r2SCAN gives Ba2PdAu4Ga3 [P-4m2] a minimum gold–gallium bond distance d_min of 2.62 Å, a minimum palladium–gold bond distance d_min of 2.74 Å and a minimum barium–gold bond distance d_min of 3.44 Å.
r2SCAN gives Fe3SnGe2 [P6/mmm] an absorption cross section per particle volume (C_abs/V) for a small sphere immersed in water, 400 to 700 nm of 14 μm²/μm³ and an absorption cross section per particle volume (C_abs/V) for a small sphere immersed in water, 700 to 1350 nm of 5.0 μm²/μm³.
r2SCAN+U+rVV10 shifted to the HSE06 gap predicts that PbFe2I8 [C2/m] has a n_∞ of 2.28, a clamped-ion dielectric permittivity ε(∞) of 5.22, a n(589 nm) of 2.81, a double refraction at long wavelengths of 0.188, a birefringence at a wavelength of 589 nm of 0.594 and a direct absorption onset at α = 1 μm⁻¹ of 2.11 eV.
r2SCAN+U predicts that CaV3O5 [P21/m] has a splitting between the top valence band and the next same-spin band of 0.00 eV.
r2SCAN shifted to the HSE06 gap gives PtIn6Ga2O8 [Fm-3m] an α_dir(589 nm) of 5.6 per μm and an ideal solar cell efficiency for a 0.5 μm thick absorber with direct absorption only of 28.3 %.
r2SCAN + spin-orbit coupling gives PbSnF6 [R-3] a hole-band spin splitting of 0.00 meV, a valence-band linear Rashba/Dresselhaus spin-splitting coefficient of 0.00 eV Å, a spin splitting of the conduction band of 0.00 meV and a k-linear conduction-band spin-splitting coefficient of 0.00 eV Å.
r2SCAN predicts that Sc7Sn3N2 [Cmmm] has a D(E_F) with spin-orbit interaction of 0.59 per eV per atom.
r2SCAN+rVV10 gives Sr2LaYSe4 [P2/m] an absorption cross section per particle volume (C_abs/V) for a small sphere immersed in water, 400 to 700 nm of 10 μm²/μm³ and an absorption cross section per particle volume (C_abs/V) for a small sphere immersed in water, 700 to 1350 nm of 31 μm²/μm³.